Computed values

r2SCAN meta-GGA predicts that LaMgPt2 [R-3m] has an interband contribution to ε$_2$ at 3 eV of 14 and an interband contribution to ε$_2$ at 5 eV of 6.1.
r2SCAN meta-GGA predicts that hexagonal Au$_5$La [No. 191] has an interband contribution to ε$_2$ at 0.5 eV of 72, an interband contribution to ε$_2$ at 0.75 eV of 53, an interband contribution to ε$_2$ at 1 eV of 28, an interband contribution to ε$_2$ at 1.25 eV of 19, an interband contribution to ε$_2$ at 1.5 eV of 12 and an interband contribution to ε$_2$ at 2 eV of 10.
r2SCAN meta-GGA predicts that tetragonal B$_2$GaTa$_5$ [No. 140] has an interband contribution to ε$_2$ at 0.5 eV of 56, an interband contribution to ε$_2$ at 0.75 eV of 41, an interband contribution to ε$_2$ at 1 eV of 31, an interband contribution to ε$_2$ at 1.25 eV of 26, an interband contribution to ε$_2$ at 1.5 eV of 22 and an interband contribution to ε$_2$ at 2 eV of 19.
r2SCAN meta-GGA gives orthorhombic InIr$_2$RhY$_3$Zn$_2$ [No. 38] an interband contribution to ε$_2$ at 3 eV of 15 and an interband contribution to ε$_2$ at 5 eV of 7.2.
r2SCAN meta-GGA predicts that tetragonal In$_2$SrZn$_2$ [No. 139] has an interband contribution to ε$_2$ at 0.5 eV of 32, an interband contribution to ε$_2$ at 0.75 eV of 23, an interband contribution to ε$_2$ at 1 eV of 15, an interband contribution to ε$_2$ at 1.25 eV of 16, an interband contribution to ε$_2$ at 1.5 eV of 16 and an interband contribution to ε$_2$ at 2 eV of 22.
r2SCAN meta-GGA gives cubic InNiPdY [No. 216] an interband contribution to ε$_2$ at 3 eV of 3.7 and an interband contribution to ε$_2$ at 5 eV of 11.
r2SCAN meta-GGA predicts that tetragonal LaMgScZn [No. 99] has an interband contribution to ε$_2$ at 0.5 eV of 70, an interband contribution to ε$_2$ at 0.75 eV of 52, an interband contribution to ε$_2$ at 1 eV of 44, an interband contribution to ε$_2$ at 1.25 eV of 34, an interband contribution to ε$_2$ at 1.5 eV of 26 and an interband contribution to ε$_2$ at 2 eV of 19.
r2SCAN meta-GGA predicts that orthorhombic In$_2$Mg$_8$Ni [No. 71] has an interband contribution to ε$_2$ at 0.5 eV of 62, an interband contribution to ε$_2$ at 0.75 eV of 28, an interband contribution to ε$_2$ at 1 eV of 23, an interband contribution to ε$_2$ at 1.25 eV of 41, an interband contribution to ε$_2$ at 1.5 eV of 45 and an interband contribution to ε$_2$ at 2 eV of 33.